compound & space group & case & method & vacuum work function [eV] \\
\hline
UPd2Ge2 & I4/mmm & (001) surface, ending in half a plane of U over Ge & r²SCAN & 3.10 \\